With r2SCAN+U, we obtain for monoclinic CrAgP₂O₇ (space group P2₁/c) an average electron effective mass of 4.50 m_e. Calculations on Hf3Au2Zn4 (space group C2/m) with r²SCAN yield a Fermi-level DOS projected onto Hf 5d orbitals (per eV per Hf atom) of 1.32, a Fermi-level DOS projected onto Au 5d orbitals (per eV per Au atom) of 0.11 and a Fermi-level DOS projected onto Zn 3d orbitals (per eV per Zn atom) of 0.017.